PBEsol run on Ti₂O₃ (Pbcn) finished: heat of formation = -2.91 eV atom⁻¹ [observed: Ti2O3 (β, R-3c): formation enthalpy = -1520.9 kJ/mol, or -3.1526 eV/atom (298 K)]